Computed values

Fe2IrPt2 (Immm)
functional: r2SCAN
field gradient Vzz (Pt): 5.10 ×10²¹ V/m²
field gradient's asymmetry (Pt): 0.35

BiSF (Pnma)
functional: r2SCAN+rVV10 and r2SCAN
electron polaron mass: 0.76 m_e

NiPt2Sn8 (P-1)
functional: r2SCAN
field gradient Vzz (Pt): 10.2 ×10²¹ V/m²
field gradient's asymmetry (Pt): 0.19

SrMnAsF (P4/nmm)
functional: r2SCAN with spin–orbit coupling
orbital moments (spins along c, Mn): 0.017 μB
orbital moments (spins along a, Mn): 0.014 μB

La4Zr3O12 (P-1)
functional: GW (G₀W₀@r2SCAN)
calculated least direct gap: 5.92 eV
calculated band gap with spin-orbit coupling: 5.82 eV
calculated least direct gap with spin-orbit coupling: 5.92 eV

ZnS (P6_3mc), holes
functional: r2SCAN with spin–orbit coupling
Seebeck coefficient at 900 K (doping 1e+18 per cm³): 733 μV/K
Seebeck coefficient at 900 K (doping 1e+21 per cm³): 156 μV/K

ZnSi0.5Sn0.5As2 (I-42d), random alloy
functional: HSE06
calculated gap bowing: 0.50 eV

NiCu2Au (P4/mmm)
functional: r2SCAN
field gradient Vzz (Au): 1.17 ×10²¹ V/m²
field gradient's asymmetry (Au): 0.00
quadrupole coupling size (Au): 15.5 MHz
highest NQR line (Au): 7.76 MHz

3R-WSe2 (R3m), vacancy on the Se sublattice (V(Se)), 3a site at (0, 0, 0.25)
functional: HSE06
transition level above valence band (0/-1): 1.12 eV
transition level below conduction band (0/-1): 0.42 eV

CaCu3Sn4O12 (Im-3), at a temperature of 600 K
functional: r2SCAN
frequency below which heat is carried in 100 nm grains (50%): 67 cm-1
frequency below which heat is carried in 100 nm grains (90%): 470 cm-1

Ce2N2Se (P-3m1)
functional: r2SCAN
electron polaron mass: 6.1 m_e

CuAlSeS (I2_12_12_1), holes
functional: HSE06 with spin–orbit coupling
Seebeck coefficient at 900 K (doping 1e+18 per cm³): 789 μV/K
Seebeck coefficient at 900 K (doping 1e+19 per cm³): 590 μV/K
Seebeck coefficient at 900 K (doping 1e+20 per cm³): 394 μV/K
Seebeck coefficient at 900 K (doping 1e+21 per cm³): 211 μV/K

Ga4GeO8 (20-1) (C2/m)/PbI2 (0001) (P6_3mc) [4H polytype] heterojunction
functional: r2SCAN+rVV10 with HSE06 band edges
remark: this method missed its lab check
conduction offset (film less substrate): -1.07 eV

Sr2Sb2O2Se3 (C2/m), F on Se's site, site 4i at 0.37 0 0.3
functional: HSE06
remark: By its imaginary polar vibration the perfect crystal would distort at 0 K, and these numbers are for the undistorted form
transition level above valence band (+1/-1): 0.59 eV
transition level below conduction band (+1/-1): 0.58 eV

AgZnAlF6 (P-31c), Si substitutional on Al (Si(Al))
functional: r2SCAN with HSE06 band edges
transition level above valence band (+1/-1): 3.87 eV
transition level below conduction band (+1/-1): 0.78 eV

BiGaIr2S6 (P2_1/m), Mn substitutional on Ir (Mn(Ir)), 2e site at (0.25, 0.25, 0.75), most favorable growth conditions for the defect
functional: r2SCAN with HSE06 band edges
remark: further charges may be stable
formation energy with Fermi level at valence band top (charge 0): 0.30 eV
formation energy with Fermi level at valence band top (charge -1): 0.91 eV

Bi6GeSe10 (R-3m)
functional: HSE06 with spin–orbit coupling
undoped conductivity over relaxation time (c, 300 K): 0.0039 ×10¹⁸ per Ω m s

FePt8Al2 (C2/m)
functional: r2SCAN with spin–orbit coupling
magnetic anisotropy constant: 0.84 MJ/m³
magnetic anisotropy energy: 0.85 meV per magnetic atom
magnetic anisotropy field: 7.2 T
magnetic hardness parameter: 3.49
bound on the energy product: 17 kJ/m³

Ca2HgAsP (Cmc2_1)
functional: r2SCAN
field gradient Vzz (Hg): 13.6 ×10²¹ V/m²
field gradient's asymmetry (Hg): 0.87
quadrupole coupling size (Hg): 127 MHz
highest NQR line (Hg): 71.2 MHz

HfMo3Fe8 (P3m1)
functional: r2SCAN with spin–orbit coupling
magnetic anisotropy constant: 0.36 MJ/m³
magnetic anisotropy energy: 0.046 meV per magnetic atom
magnetic anisotropy field: 0.61 T
magnetic hardness parameter: 0.45
bound on the energy product: 427 kJ/m³

NaPO3NH3 (P63), O vacancy
functional: r2SCAN with HSE06 band edges
remark: further charges may be stable
transition level above valence band (+2/+1): 2.20 eV
transition level below conduction band (+2/+1): 4.87 eV

AuGe(PO4)2 (C2/m), 197Au Mössbauer spectrum
functional: r2SCAN
quadrupole splitting (Au): 1.51 mm/s
field gradient Vzz (Au): 14.2 ×10²¹ V/m²
field gradient's asymmetry (Au): 0.19

MgHgSe2 (Pmn2_1)
functional: r2SCAN+rVV10
rms displacement along one axis at 298 K (Mg): 0.136 Å
rms displacement along one axis at 298 K (Hg): 0.199 Å
rms displacement along one axis at 298 K (Se): 0.139 Å

BaAu(SeO3)2 (C2/c)
functional: r2SCAN
field gradient Vzz (Au): 23.7 ×10²¹ V/m²
field gradient's asymmetry (Au): 0.30